Computed values

tetragonal PrCr$_2$Si$_2$C (space group P4/mmm, no. 123) by r2SCAN => rms displacement along one axis at 298 K (Pr) 0.063 Å, rms displacement along one axis at 298 K (Cr) 0.062 Å, rms displacement along one axis at 298 K (Si) 0.067 Å, rms displacement along one axis at 298 K (C) 0.067 Å
orthorhombic Na$_2$BeSe$_2$ (space group Ibam, no. 72) by r2SCAN => rms displacement along one axis at 298 K (Na) 0.148 Å, rms displacement along one axis at 298 K (Be) 0.116 Å, rms displacement along one axis at 298 K (Se) 0.113 Å
BiCu6O8 (space group Fm-3m) by r2SCAN => rms displacement along one axis at 298 K (Bi) 0.065 Å, rms displacement along one axis at 298 K (Cu) 0.077 Å, rms displacement along one axis at 298 K (O) 0.081 Å
triclinic Nd$_2$Co(SO$_4$)$_2$(TeO$_3$)$_2$ (space group P$\bar{1}$, no. 2) by r²SCAN+U => rms displacement along one axis at 298 K (Nd) 0.088 Å, rms displacement along one axis at 298 K (Co) 0.090 Å, rms displacement along one axis at 298 K (Te) 0.092 Å, rms displacement along one axis at 298 K (S) 0.094 Å, rms displacement along one axis at 298 K (O) 0.121 Å
tetragonal Ca$_2$Ge$_7$O$_{16}$ (space group P$\bar{4}$b2, no. 117) by r2SCAN => rms displacement along one axis at 298 K (Ca) 0.094 Å, rms displacement along one axis at 298 K (Ge) 0.068 Å, rms displacement along one axis at 298 K (O) 0.086 Å
tetragonal Na$_5$Ho$_4$Si$_4$O$_{16}$F (space group I$\bar{4}$, no. 82) by r2SCAN => rms displacement along one axis at 298 K (Na) 0.124 Å, rms displacement along one axis at 298 K (Ho) 0.065 Å, rms displacement along one axis at 298 K (Si) 0.064 Å, rms displacement along one axis at 298 K (O) 0.087 Å, rms displacement along one axis at 298 K (F) 0.099 Å
orthorhombic MgCr$_2$V$_2$S$_8$ (space group Imm2, no. 44) by r2SCAN => rms displacement along one axis at 298 K (Mg) 0.100 Å, rms displacement along one axis at 298 K (Cr) 0.093 Å, rms displacement along one axis at 298 K (V) 0.106 Å, rms displacement along one axis at 298 K (S) 0.095 Å
rhombohedral BaCo$_2$(PO$_4$)$_2$ (space group R$\bar{3}$, no. 148) by r²SCAN+U => rms displacement along one axis at 298 K (Ba) 0.096 Å, rms displacement along one axis at 298 K (Co) 0.077 Å, rms displacement along one axis at 298 K (P) 0.067 Å, rms displacement along one axis at 298 K (O) 0.087 Å
cubic NaBa$_4$B$_3$N$_6$ (space group Im$\bar{3}$m, no. 229) by r2SCAN => rms displacement along one axis at 298 K (Na) 0.124 Å, rms displacement along one axis at 298 K (Ba) 0.111 Å, rms displacement along one axis at 298 K (B) 0.097 Å, rms displacement along one axis at 298 K (N) 0.116 Å
Ca6Se5 (space group C2/m) by r²SCAN+rVV10 => rms displacement along one axis at 298 K (Ca) 0.102 Å, rms displacement along one axis at 298 K (Se) 0.094 Å
Ba4OBr6 (space group P63mc) by r²SCAN+rVV10 => rms displacement along one axis at 298 K (Ba) 0.124 Å, rms displacement along one axis at 298 K (O) 0.117 Å, rms displacement along one axis at 298 K (Br) 0.144 Å
cubic Li$_2$PdGa (space group F$\bar{4}$3m, no. 216) by r2SCAN => rms displacement along one axis at 298 K (Li) 0.127 Å, rms displacement along one axis at 298 K (Pd) 0.100 Å, rms displacement along one axis at 298 K (Ga) 0.100 Å
Ca2Ag3TaO6 (space group C2/m) by r2SCAN => rms displacement along one axis at 298 K (Ag) 0.130 Å, rms displacement along one axis at 298 K (Ca) 0.093 Å, rms displacement along one axis at 298 K (Ta) 0.071 Å, rms displacement along one axis at 298 K (O) 0.089 Å
YRh3B2 (space group P6/mmm) by r2SCAN => rms displacement along one axis at 298 K (Y) 0.086 Å, rms displacement along one axis at 298 K (Rh) 0.074 Å, rms displacement along one axis at 298 K (B) 0.087 Å
tetragonal CdGa$_2$SnAs$_4$ (space group I$\bar{4}$2m, no. 121) by r²SCAN+rVV10 => rms displacement along one axis at 298 K (Cd) 0.118 Å, rms displacement along one axis at 298 K (Ga) 0.102 Å, rms displacement along one axis at 298 K (Sn) 0.096 Å, rms displacement along one axis at 298 K (As) 0.096 Å
triclinic samarium borate by r2SCAN => rms displacement along one axis at 298 K (Sm) 0.068 Å, rms displacement along one axis at 298 K (B) 0.075 Å, rms displacement along one axis at 298 K (O) 0.091 Å
cubic Na$_3$AsS$_3$ (sodium thioarsenite) (space group P2$_1$3, no. 198) by r2SCAN => rms displacement along one axis at 298 K (Na) 0.159 Å, rms displacement along one axis at 298 K (As) 0.123 Å, rms displacement along one axis at 298 K (S) 0.133 Å
monoclinic MnFeF$_5$ (space group C2/c, no. 15) by r²SCAN+U => rms displacement along one axis at 298 K (Mn) 0.105 Å, rms displacement along one axis at 298 K (Fe) 0.086 Å, rms displacement along one axis at 298 K (F) 0.146 Å
trigonal Cu$_2$ScCrO$_4$ (space group P$\bar{3}$m1, no. 164) by r²SCAN+U => rms displacement along one axis at 298 K (Cu) 0.111 Å, rms displacement along one axis at 298 K (Sc) 0.075 Å, rms displacement along one axis at 298 K (Cr) 0.061 Å, rms displacement along one axis at 298 K (O) 0.073 Å
TbCuB5O10 (space group Ibam) by r2SCAN => rms displacement along one axis at 298 K (Tb) 0.068 Å, rms displacement along one axis at 298 K (Cu) 0.079 Å, rms displacement along one axis at 298 K (B) 0.073 Å, rms displacement along one axis at 298 K (O) 0.089 Å
orthorhombic Sr$_4$MnTiO$_8$ (space group Cmmm, no. 65) by r²SCAN+U => rms displacement along one axis at 298 K (Sr) 0.073 Å, rms displacement along one axis at 298 K (Mn) 0.053 Å, rms displacement along one axis at 298 K (Ti) 0.060 Å, rms displacement along one axis at 298 K (O) 0.080 Å
olivine LiScGeO$_4$ by r2SCAN => rms displacement along one axis at 298 K (Li) 0.171 Å, rms displacement along one axis at 298 K (Sc) 0.068 Å, rms displacement along one axis at 298 K (Ge) 0.067 Å, rms displacement along one axis at 298 K (O) 0.087 Å
Ag3TiF7 (space group R3m) by r2SCAN => rms displacement along one axis at 298 K (Ag) 0.122 Å, rms displacement along one axis at 298 K (Ti) 0.094 Å, rms displacement along one axis at 298 K (F) 0.134 Å
tetragonal LaAgOTe (space group P4/nmm, no. 129) by r2SCAN => rms displacement along one axis at 298 K (Ag) 0.140 Å, rms displacement along one axis at 298 K (La) 0.082 Å, rms displacement along one axis at 298 K (O) 0.090 Å, rms displacement along one axis at 298 K (Te) 0.100 Å
rhombohedral Sr$_2$FeRhO$_6$ (space group R$\bar{3}$, no. 148) by r²SCAN+U => rms displacement along one axis at 298 K (Sr) 0.085 Å, rms displacement along one axis at 298 K (Fe) 0.064 Å, rms displacement along one axis at 298 K (Rh) 0.053 Å, rms displacement along one axis at 298 K (O) 0.096 Å
monoclinic Ra$_2$MnCl$_6$ (space group P2$_1$/c, no. 14) by r²SCAN+U+rVV10 => rms displacement along one axis at 298 K (Ra) 0.128 Å, rms displacement along one axis at 298 K (Mn) 0.132 Å, rms displacement along one axis at 298 K (Cl) 0.142 Å
triclinic LaO$_2$ (space group P$\bar{1}$, no. 2) by r2SCAN => rms displacement along one axis at 298 K (La) 0.078 Å, rms displacement along one axis at 298 K (O) 0.113 Å
monoclinic Ti$_3$SnO$_8$ (space group P2, no. 3) by r2SCAN => rms displacement along one axis at 298 K (Ti) 0.064 Å, rms displacement along one axis at 298 K (Sn) 0.057 Å, rms displacement along one axis at 298 K (O) 0.071 Å
orthorhombic TmCrO$_3$ (thulium orthochromite) (space group Pnma, no. 62) by r²SCAN+U => rms displacement along one axis at 298 K (Tm) 0.062 Å, rms displacement along one axis at 298 K (Cr) 0.052 Å, rms displacement along one axis at 298 K (O) 0.070 Å
orthorhombic Li$_2$O$_2$ (lithium peroxide) (space group Pnma, no. 62) by r2SCAN => rms displacement along one axis at 298 K (Li) 0.107 Å, rms displacement along one axis at 298 K (O) 0.091 Å
PdGaF6 (space group P-1) by r2SCAN => rms displacement along one axis at 298 K (Pd) 0.075 Å, rms displacement along one axis at 298 K (Ga) 0.079 Å, rms displacement along one axis at 298 K (F) 0.106 Å
laurionite-type barium hydroxychloride by r2SCAN => rms displacement along one axis at 298 K (Ba) 0.116 Å, rms displacement along one axis at 298 K (O) 0.125 Å, rms displacement along one axis at 298 K (H) 0.182 Å, rms displacement along one axis at 298 K (Cl) 0.131 Å